Compound & System & Method & Remark & log10[uptake rate on Mo(110) / uptake rate on HfO2] at 150 °C & log10[uptake rate on Mo(110) / uptake rate on HfO2] at 250 °C & log10[uptake rate on Mo(110) / uptake rate on HfO2] at 350 °C \\
\hline
bare Mo(110) surface relative to amorphous HfO2 with 6.7 OH nm⁻² & initial uptake of tetrakis(dimethylamido)hafnium after the inhibitor bis(dimethylamino)dimethylsilane (100 Pa; a layer with a one-molecule gap in each cell wherever it stays), p_precursor = 10 Pa & transition-state theory on r2SCAN+rVV10 (no better than guessing on published processes) & this method missed its lab check on sticking probabilities; first steps on ideal surfaces, not a film's selectivity; one patch of a glass that a learned potential made; this approach missed its lab check on selectivity; uptake on HfO2 may be too high; uptake on Mo(110) may be too high & 0.0 & -0.9 & -2.3 \\